First-principles data

SiH₂I₂ adsorbate on the Si-terminated (011) surface of PtSi (axis setting b < a < c) precovered with 6.3 I atoms per nm², 1.58 nm² of surface per periodic cell by optB88-vdW//rev-vdW-DF2 (remark: the same calculation in rev-vdW-DF2 missed its lab check on clean surfaces; the surface itself rearranges) → adsorption energy (negative if bound) -0.52 eV
CoH(PF3)4 adsorbed on Si-terminated CoSi2(111) precovered with 4.0 CH3 per nm², 1.49 nm² cell by rev-vdW-DF2 (remark: this method missed its lab check on clean surfaces) → adsorption energy (negative if bound) -0.48 eV, change in adsorption energy from the clean surface (positive if weaker) 0.07 eV
tBuNH2 adsorbed on Si(111), with one H on each top Si atom, coverage 0.87 per nm², intact by RPBE-D3//r2SCAN+rVV10 (remark: not checked against measurements) → adsorption energy (negative if bound) -0.24 eV
H₂ adsorbate on the Al₃Sc(111) slab with mixed Al–Sc termination and a pre-existing I adlayer of 6.0 atoms/nm², 1.16 nm² of surface per periodic cell by optB88-vdW//rev-vdW-DF2 (remark: the same calculation in rev-vdW-DF2 missed its lab check on clean surfaces) → adsorption energy (negative if bound) -0.06 eV
SiH₂Cl₂ on δ-Ni₂Si(100) in the b < a < c setting, Ni-terminated, precovered with Cl (5.7 nm⁻²), 1.05 nm² of surface per periodic cell by rev-vdW-DF2 (remark: this method missed its lab check on clean surfaces; the layer rearranges into a higher form than its reference, and a lower one may exist) → adsorption energy (negative if bound) -1.28 eV
OH adsorbed on fluorinated α-Al₂O₃(0001) with 5.1 terminal F and 5.1 bridging F per nm², molecularly adsorbed at 0.73 per nm² by rev-vdW-DF2//r2SCAN+rVV10 (remark: not checked against measurements) → adsorption energy (negative if bound) -1.08 eV
MoF6 adsorbed on bare GaN(10-10), coverage 1.01 per nm², intact by rev-vdW-DF2//r2SCAN+rVV10 (remark: not checked against measurements) → adsorption energy (negative if bound) -2.30 eV
SiCl₃I(ads) on Mo₅Si₃(110) with Si termination by optB88-vdW//rev-vdW-DF2 (remark: the same calculation in rev-vdW-DF2 missed its lab check) → adsorption energy (negative if bound) -0.69 eV, formation energy (against HCl(g), SiH4(g), HI(g) and H2(g)) -3.78 eV
CF2 adsorbed on bare rutile GeO2(110), coverage 0.93 per nm², intact by ωB97M-V//r2SCAN+rVV10 (remark: not checked against measurements; depends on the slab's thickness) → adsorption energy (negative if bound) -1.97 eV
SiMe3Cl adsorbed on Ge(111), with one Cl on each top Ge atom, coverage 0.80 per nm², intact by HSE06-D3//r2SCAN+rVV10 (remark: not checked against measurements) → adsorption energy (negative if bound) -0.36 eV
SiH₄ adsorbed on the Ir(211) surface precovered with 12.8 × 10^14 F atoms/cm², 1.09 nm² of surface per periodic cell by optB88-vdW//rev-vdW-DF2 (remark: the same calculation in rev-vdW-DF2 missed its lab check on clean surfaces; the layer rearranges into a higher form than its reference, and a lower one may exist; a pose with a barely broken bond is lower; an adsorbed state may be short-lived; it may split as it lands) → adsorption energy (negative if bound) -0.66 eV
NH₂ on GaAs(100)(2×2) terminated by As dimers carrying one H per dimer, molecularly adsorbed at 0.78 per nm² by HSE06-D3//r2SCAN+rVV10 (remark: not checked against measurements; the program warned about an electronic state; a self-trapped state could be lower; the gap nearly closes, so it's sensitive to the cell and method; at best metastable, as a reacted form is lower in r2SCAN+rVV10) → adsorption energy (negative if bound) -0.83 eV